{"formula": "one Cl atom on free-standing pristine hexagonal bilayer SiO2", "case": "where it lands", "xc": "r²SCAN+rVV10", "distance from the sheet's mid-plane [Å]": 4.42, "Bader charge of Cl [e]": -0.04, "magnetic moment in the PAW sphere of Cl [μB]": 0.69, "shortest distance from the guest Cl to the sheet's O [Å]": 2.75, "largest displacement of an atom of the sheet [Å]": 0.14, "net spin moment [μB]": 1}